Simulation summary

Formula & Space group & Case & Theory & Remark & Result \\
\hline
tetragonal Rh$_{2}$Ru & I4/mmm & - & r²SCAN & - & resistivity times mean free path, ρλ (in the basal plane) 4.008 10⁻¹⁶ Ω m²; resistivity times mean free path, ρλ (along c) 6.737 10⁻¹⁶ Ω m² \\
tetragonal AlIn$_{2}$Zr$_{3}$ & P4/mmm & - & GGA-PBEsol & - & resistivity times mean free path, ρλ (in the basal plane) 8.961 10⁻¹⁶ Ω m²; resistivity times mean free path, ρλ (along c) 30.41 10⁻¹⁶ Ω m²; Poisson's ratio (Hill average) 0.286; longitudinal speed of sound in a polycrystal 4.948 km/s; transverse speed of sound in a polycrystal 2.707 km/s; elastic Debye temperature 328.7 K \\
trigonal AlAg$_{2}$Y$_{3}$ & P$\bar{3}$m1 & - & GGA-PBEsol & - & resistivity times mean free path, ρλ (in the basal plane) 22.86 10⁻¹⁶ Ω m²; resistivity times mean free path, ρλ (along c) 37.62 10⁻¹⁶ Ω m²; Poisson's ratio (Hill average) 0.331; longitudinal speed of sound in a polycrystal 4.239 km/s; transverse speed of sound in a polycrystal 2.130 km/s; elastic Debye temperature 249.9 K \\
tetragonal Pd$_{2}$YMg & P4/mmm & - & r²SCAN & - & resistivity times mean free path, ρλ (in the basal plane) 13.73 10⁻¹⁶ Ω m²; resistivity times mean free path, ρλ (along c) 10.48 10⁻¹⁶ Ω m² \\
tetragonal Zn$_{2}$CuAg & I4/mmm & - & r²SCAN+D3(BJ)-ATM & - & resistivity times mean free path, ρλ (in the basal plane) 7.646 10⁻¹⁶ Ω m²; resistivity times mean free path, ρλ (along c) 7.458 10⁻¹⁶ Ω m² \\
Mg2ZrIn & P4/mmm & - & r²SCAN & - & resistivity times mean free path, ρλ (in the basal plane) 18.84 10⁻¹⁶ Ω m²; resistivity times mean free path, ρλ (along c) 17.44 10⁻¹⁶ Ω m² \\
rhombohedral GaNiPtLa & R3m & - & r²SCAN & - & resistivity times mean free path, ρλ (in the basal plane) 9.841 10⁻¹⁶ Ω m²; resistivity times mean free path, ρλ (along c) 16.40 10⁻¹⁶ Ω m² \\
tetragonal Hf$_{3}$Si & I4/mmm & - & r²SCAN & - & resistivity times mean free path, ρλ (in the basal plane) 14.12 10⁻¹⁶ Ω m²; resistivity times mean free path, ρλ (along c) 20.50 10⁻¹⁶ Ω m² \\
trigonal Ti$_{2}$TaC$_{2}$N & P3m1 & - & GGA-PBEsol & - & resistivity times mean free path, ρλ (in the basal plane) 9.096 10⁻¹⁶ Ω m²; resistivity times mean free path, ρλ (along c) 11.61 10⁻¹⁶ Ω m²; Poisson's ratio (Hill average) 0.218; longitudinal speed of sound in a polycrystal 8.038 km/s; transverse speed of sound in a polycrystal 4.827 km/s; elastic Debye temperature 734.9 K \\
rhombohedral InCu$_{2}$N & R$\bar{3}$m & - & GGA-PBEsol & - & resistivity times mean free path, ρλ (in the basal plane) 6.914 10⁻¹⁶ Ω m²; Poisson's ratio (Hill average) 0.378; longitudinal speed of sound in a polycrystal 4.212 km/s; transverse speed of sound in a polycrystal 1.866 km/s; elastic Debye temperature 265.0 K \\
tetragonal ScLaS$_{2}$ & P4/mmm & fixed LaYS$_{2}$ cell & GGA-PBEsol & - & resistivity times mean free path, ρλ (in the basal plane) 10.89 10⁻¹⁶ Ω m²; resistivity times mean free path, ρλ (along c) 10.50 10⁻¹⁶ Ω m² \\
tetragonal Cd$_{2}$BaSb & P4mm & fixed BaIn$_{2}$Sb cell & GGA-PBEsol & - & resistivity times mean free path, ρλ (in the basal plane) 24.35 10⁻¹⁶ Ω m²; resistivity times mean free path, ρλ (along c) 30.47 10⁻¹⁶ Ω m² \\
tetragonal AgPtY$_{2}$ & P4/mmm & - & r²SCAN & - & resistivity times mean free path, ρλ (in the basal plane) 9.499 10⁻¹⁶ Ω m²; resistivity times mean free path, ρλ (along c) 10.11 10⁻¹⁶ Ω m² \\
YRh & P63/mmc & - & GGA-PBEsol & - & resistivity times mean free path, ρλ (in the basal plane) 19.05 10⁻¹⁶ Ω m²; resistivity times mean free path, ρλ (along c) 20.54 10⁻¹⁶ Ω m² \\
tetragonal AgAuPdY & I$\bar{4}$m2 & - & r²SCAN & - & resistivity times mean free path, ρλ (in the basal plane) 13.40 10⁻¹⁶ Ω m²; resistivity times mean free path, ρλ (along c) 16.52 10⁻¹⁶ Ω m² \\
tetragonal AlCuRh$_{2}$ & P4/mmm & fixed Ni$_{2}$CuAl cell & r²SCAN+rVV10 & - & resistivity times mean free path, ρλ (in the basal plane) 5.802 10⁻¹⁶ Ω m²; resistivity times mean free path, ρλ (along c) 6.323 10⁻¹⁶ Ω m² \\
tetragonal CuIrY$_{2}$C & P4/mmm & - & GGA-PBEsol & - & resistivity times mean free path, ρλ (in the basal plane) 20.66 10⁻¹⁶ Ω m²; resistivity times mean free path, ρλ (along c) 17.05 10⁻¹⁶ Ω m²; Poisson's ratio (Hill average) 0.285; longitudinal speed of sound in a polycrystal 5.104 km/s; transverse speed of sound in a polycrystal 2.800 km/s; elastic Debye temperature 353.0 K \\
ZnYSn2 & I4/mmm & - & r²SCAN & - & resistivity times mean free path, ρλ (in the basal plane) 12.88 10⁻¹⁶ Ω m²; resistivity times mean free path, ρλ (along c) 16.52 10⁻¹⁶ Ω m² \\
rhombohedral Zn$_{2}$MgSr & R3m & - & GGA-PBEsol & - & resistivity times mean free path, ρλ (in the basal plane) 11.71 10⁻¹⁶ Ω m²; resistivity times mean free path, ρλ (along c) 22.82 10⁻¹⁶ Ω m²; Poisson's ratio (Hill average) 0.261; longitudinal speed of sound in a polycrystal 3.897 km/s; transverse speed of sound in a polycrystal 2.216 km/s; elastic Debye temperature 251.9 K \\
rhombohedral RuZrSi$_{2}$ & R$\bar{3}$m & - & SG4 & - & resistivity times mean free path, ρλ (in the basal plane) 13.39 10⁻¹⁶ Ω m²; resistivity times mean free path, ρλ (along c) 19.16 10⁻¹⁶ Ω m² \\
rhombohedral SnAg$_{2}$Sb & R$\bar{3}$m & - & r²SCAN & doubtful: it relaxed to a cell whose proportions differ from the given one's by over 8% & resistivity times mean free path, ρλ (in the basal plane) 11.40 10⁻¹⁶ Ω m²; resistivity times mean free path, ρλ (along c) 8.208 10⁻¹⁶ Ω m² \\
hexagonal molybdenum monoarsenide & P$\bar{6}$m2 & uniaxially strained by -3% along [0001] & rMS-RPBEl & - & resistivity times mean free path, ρλ (in the basal plane) 13.61 10⁻¹⁶ Ω m²; resistivity times mean free path, ρλ (along c) 10.09 10⁻¹⁶ Ω m²; energy relative to the unstrained cell 14.19 meV/atom; uniaxial stress, positive in tension -9.441 GPa \\
tetragonal GaZn$_{2}$Lu$_{3}$ & P4/mmm & - & GGA-PBEsol & - & resistivity times mean free path, ρλ (in the basal plane) 13.03 10⁻¹⁶ Ω m²; resistivity times mean free path, ρλ (along c) 16.30 10⁻¹⁶ Ω m²; Poisson's ratio (Hill average) 0.273; longitudinal speed of sound in a polycrystal 3.616 km/s; transverse speed of sound in a polycrystal 2.020 km/s; elastic Debye temperature 245.8 K \\
Pt & R-3m & - & r²SCAN & - & resistivity times mean free path, ρλ (in the basal plane) 3.797 10⁻¹⁶ Ω m²; resistivity times mean free path, ρλ (along c) 6.290 10⁻¹⁶ Ω m² \\